{"formula": "TaNbWMo3", "sg": "P21/m", "case": "(001) surface, 8.5 Å film", "xc": "HSEsol", "WF [eV]": 4.17}
{"formula": "NaCl-type TmAs", "xc": "DFT-HSE06", "calculated E_gap [eV]": 0.00}